{"compound": "amorphous InGaZnO4 of low density (5.53 g/cm³)", "system": "O atom (bonded to 3 In and 1 Ga at 1.93 to 2.34 Å), defect-free, quenched sample 7", "method": "r2SCAN", "remark": "such values missed their lab check; a learned potential made the glass", "¹⁷O quadrupolar coupling constant C_Q [MHz]": -1.82, "quadrupole asymmetry parameter η": 0.54}